First-principles data

## Ge5 Mo3 Sn2 [I-4m2, no. 119]
SCAN results
computed E_gap: 0.0 eV